Calculated properties

Y2AuZn3Ga4 in C222, cadmium substituting for gallium (site 1 of 3), 1/12 substitution by PBEsol => density of states within about 0.4 eV of the Fermi level 0.327 states/eV per atom